Computed values

Within PBEsol, Ti_Sc in Sc3Ir2CoSn3 (P-62m, No. 189) (1/9 substitution) is found to have a density of states within about 0.4 eV of the Fermi level of 0.562 states/eV per atom, a net spin moment of the cell of 0.000 μB and a largest spin moment on one atom of 0.000 μB. Within rev-vdW-DF2, Va_Sb (q = 0) in Ti2TaSb (P42/mmc, No. 131) (32 atoms per supercell) is found to have a density of states within about 0.4 eV of the Fermi level of 1.379 states/eV per atom.